{"formula": "hexagonal Cr₄GaC₂As", "sg": "P-6m2", "xc": "r2SCAN", "absorption of a small sphere in water (400 to 700 nm) [μm²/μm³]": 12, "absorption of a small sphere in water (700 to 1350 nm) [μm²/μm³]": 3.7}
{"formula": "tetragonal NbRh₄In₃", "sg": "I4/mmm", "xc": "r2SCAN", "absorption of a small sphere in water (400 to 700 nm) [μm²/μm³]": 9.5, "absorption of a small sphere in water (700 to 1350 nm) [μm²/μm³]": 3.6}
{"formula": "ThAsS", "sg": "P4/nmm", "xc": "r2SCAN", "absorption of a small sphere in water (400 to 700 nm) [μm²/μm³]": 19, "absorption of a small sphere in water (700 to 1350 nm) [μm²/μm³]": 6.6}
{"formula": "Zr5AgGe3", "sg": "P63/mcm", "xc": "r2SCAN", "absorption of a small sphere in water (400 to 700 nm) [μm²/μm³]": 15, "absorption of a small sphere in water (700 to 1350 nm) [μm²/μm³]": 5.4}
{"formula": "Mg2ZrZn", "sg": "Pmmm", "xc": "r2SCAN", "absorption of a small sphere in water (400 to 700 nm) [μm²/μm³]": 19, "absorption of a small sphere in water (700 to 1350 nm) [μm²/μm³]": 5.9}
{"formula": "tetragonal TiNiIrZn", "sg": "I-4m2", "xc": "r2SCAN", "absorption of a small sphere in water (400 to 700 nm) [μm²/μm³]": 11, "absorption of a small sphere in water (700 to 1350 nm) [μm²/μm³]": 4.5}
{"formula": "tetragonal YZrAs", "sg": "P4/nmm", "xc": "r2SCAN", "absorption of a small sphere in water (400 to 700 nm) [μm²/μm³]": 15, "absorption of a small sphere in water (700 to 1350 nm) [μm²/μm³]": 6.7}
{"formula": "orthorhombic Ba₂AuZn", "sg": "Amm2", "xc": "r2SCAN", "absorption of a small sphere in water (400 to 700 nm) [μm²/μm³]": 42, "absorption of a small sphere in water (700 to 1350 nm) [μm²/μm³]": 6.2}
{"formula": "La2PdSn", "sg": "Amm2", "xc": "r2SCAN", "absorption of a small sphere in water (400 to 700 nm) [μm²/μm³]": 19, "absorption of a small sphere in water (700 to 1350 nm) [μm²/μm³]": 5.9}
{"formula": "IrPd5Zn6", "sg": "Cmmm", "xc": "r2SCAN", "absorption of a small sphere in water (400 to 700 nm) [μm²/μm³]": 22, "absorption of a small sphere in water (700 to 1350 nm) [μm²/μm³]": 6.3}
{"formula": "Zr3N", "sg": "R-3c", "xc": "r2SCAN", "absorption of a small sphere in water (400 to 700 nm) [μm²/μm³]": 16, "absorption of a small sphere in water (700 to 1350 nm) [μm²/μm³]": 5.0}
{"formula": "orthorhombic BaPtCuGa₅", "sg": "Imm2", "xc": "r2SCAN", "absorption of a small sphere in water (400 to 700 nm) [μm²/μm³]": 15, "absorption of a small sphere in water (700 to 1350 nm) [μm²/μm³]": 4.1}
{"formula": "tetragonal YPt₃P", "sg": "P4mm", "xc": "r2SCAN", "absorption of a small sphere in water (400 to 700 nm) [μm²/μm³]": 17, "absorption of a small sphere in water (700 to 1350 nm) [μm²/μm³]": 4.5}
{"formula": "tetragonal ordered Sr₀.₅Ca₀.₅MgBi₂", "sg": "I4mm", "xc": "r2SCAN+rVV10", "absorption of a small sphere in water (400 to 700 nm) [μm²/μm³]": 8.3, "absorption of a small sphere in water (700 to 1350 nm) [μm²/μm³]": 13}
{"formula": "trigonal Ag₃Zn₄Ga₂", "sg": "P3m1", "xc": "r2SCAN", "absorption of a small sphere in water (400 to 700 nm) [μm²/μm³]": 7.7, "absorption of a small sphere in water (700 to 1350 nm) [μm²/μm³]": 1.8}
{"formula": "tetragonal La₂AgSb₄", "sg": "P-4m2", "xc": "r2SCAN+rVV10", "absorption of a small sphere in water (400 to 700 nm) [μm²/μm³]": 18, "absorption of a small sphere in water (700 to 1350 nm) [μm²/μm³]": 8.0}
{"formula": "orthorhombic Li₅Ca₇Sn₁₁", "sg": "Cmcm", "xc": "r2SCAN", "absorption of a small sphere in water (400 to 700 nm) [μm²/μm³]": 13, "absorption of a small sphere in water (700 to 1350 nm) [μm²/μm³]": 7.3}
{"formula": "Ni5AsSe2", "sg": "I4/mmm", "xc": "r2SCAN+rVV10", "absorption of a small sphere in water (400 to 700 nm) [μm²/μm³]": 25, "absorption of a small sphere in water (700 to 1350 nm) [μm²/μm³]": 4.1}
{"formula": "La3Au2Zn9", "sg": "Immm", "xc": "r2SCAN", "absorption of a small sphere in water (400 to 700 nm) [μm²/μm³]": 18, "absorption of a small sphere in water (700 to 1350 nm) [μm²/μm³]": 4.2}
{"formula": "Mg3RhSn2", "sg": "Immm", "xc": "r2SCAN", "absorption of a small sphere in water (400 to 700 nm) [μm²/μm³]": 20, "absorption of a small sphere in water (700 to 1350 nm) [μm²/μm³]": 6.0}
{"formula": "tetragonal Ni₅Sn₇", "sg": "I4mm", "xc": "r2SCAN", "absorption of a small sphere in water (400 to 700 nm) [μm²/μm³]": 13, "absorption of a small sphere in water (700 to 1350 nm) [μm²/μm³]": 5.0}
{"formula": "orthorhombic Ca₄Cu₃Ge", "sg": "Pmm2", "xc": "r2SCAN", "absorption of a small sphere in water (400 to 700 nm) [μm²/μm³]": 30, "absorption of a small sphere in water (700 to 1350 nm) [μm²/μm³]": 8.2}
{"formula": "Na2ZnF5", "sg": "Immm", "xc": "r2SCAN", "absorption of a small sphere in water (400 to 700 nm) [μm²/μm³]": 11, "absorption of a small sphere in water (700 to 1350 nm) [μm²/μm³]": 22}
{"formula": "tetragonal Ti₂CrNi₉", "sg": "P4/mmm", "xc": "r2SCAN", "absorption of a small sphere in water (400 to 700 nm) [μm²/μm³]": 7.7, "absorption of a small sphere in water (700 to 1350 nm) [μm²/μm³]": 2.4}
{"formula": "orthorhombic Ba₂Cu₃Au", "sg": "Fmmm", "xc": "r2SCAN", "absorption of a small sphere in water (400 to 700 nm) [μm²/μm³]": 23, "absorption of a small sphere in water (700 to 1350 nm) [μm²/μm³]": 8.2}
{"formula": "Sc2Mg2Ag3Zn", "sg": "P-4m2", "xc": "r2SCAN", "absorption of a small sphere in water (400 to 700 nm) [μm²/μm³]": 28, "absorption of a small sphere in water (700 to 1350 nm) [μm²/μm³]": 5.6}
{"formula": "Ru2AgZn9", "sg": "P4/mmm", "xc": "r2SCAN", "absorption of a small sphere in water (400 to 700 nm) [μm²/μm³]": 15, "absorption of a small sphere in water (700 to 1350 nm) [μm²/μm³]": 4.6}
{"formula": "orthorhombic Ta₆Nb₅Sb", "sg": "Immm", "xc": "r2SCAN", "absorption of a small sphere in water (400 to 700 nm) [μm²/μm³]": 14, "absorption of a small sphere in water (700 to 1350 nm) [μm²/μm³]": 3.8}
{"formula": "orthorhombic CaNiGa₂", "sg": "Cmcm", "xc": "r2SCAN", "absorption of a small sphere in water (400 to 700 nm) [μm²/μm³]": 21, "absorption of a small sphere in water (700 to 1350 nm) [μm²/μm³]": 6.0}
{"formula": "tetragonal Ba₂HfNbN₄", "sg": "P4mm", "xc": "r2SCAN", "absorption of a small sphere in water (400 to 700 nm) [μm²/μm³]": 4.8, "absorption of a small sphere in water (700 to 1350 nm) [μm²/μm³]": 14}
{"formula": "orthorhombic ZrZn₂Ge₂", "sg": "Cmcm", "xc": "r2SCAN", "absorption of a small sphere in water (400 to 700 nm) [μm²/μm³]": 9.7, "absorption of a small sphere in water (700 to 1350 nm) [μm²/μm³]": 3.4}
{"formula": "Mg5Ag", "sg": "R32", "xc": "r2SCAN", "absorption of a small sphere in water (400 to 700 nm) [μm²/μm³]": 5.3, "absorption of a small sphere in water (700 to 1350 nm) [μm²/μm³]": 1.8}